Task: estimate the r2SCAN+rVV10 result for the clean W(110) surface after uptake of 1.2 O atoms/nm² (surface area of 0.85 nm² per cell) (remark: from a provisional projection).
Answer: mean O-W ICOHP (added O bonded to 3 W) -4.21 eV and mean O-W bond order ICOBI (added O bonded to 3 W) 0.52